compound	symmetry	system	functional	result
TiWN3	Cm, No. 8	-	r2SCAN	average volume per atom 10 Å3/atom
palmierite-type Ba3V2O8	-	-	r2SCAN	bulk modulus B_0 79 GPa
Mn2AuAl	F-43m, No. 216	-	r2SCAN	D_calc 9.09 g/cm³; E_compound − E_competing phases 87 meV/atom; cohesive energy of the solid 3.65 eV atom⁻¹; DOS at E_F 0.48 per eV per atom
MoCr2Al8	C2/m	no spin	r2SCAN	average volume per atom 14 Å3/atom
ZnBe3Mo4N8	Cm, No. 8	-	PBEsol	calculated bandgap energy 0.8 eV
Cu2AsF	P63/mmc	-	r²SCAN+rVV10	average volume per atom 13 Å3/atom
Ga4Sb2O9	Pbam, No. 55	-	HSE06	calculated bandgap energy 4.0 eV
IrCuSi2	C2/m, No. 12	-	r2SCAN	average volume per atom 14 Å3/atom
SrGe6	R-3m	-	r²SCAN+rVV10	average volume per atom 24 Å3/atom
Ag2HfIrO5	P42/mcm	-	r2SCAN	average volume per atom 15 Å3/atom
YFe2AlC	Cmcm	-	r2SCAN	ΔE_f -0.2 eV atom⁻¹
LaAlZrO5	P-1	-	r2SCAN	D_calc 5.98 g/cm³; E_compound − E_competing phases 68 meV/atom; cohesive energy of the solid 7.02 eV atom⁻¹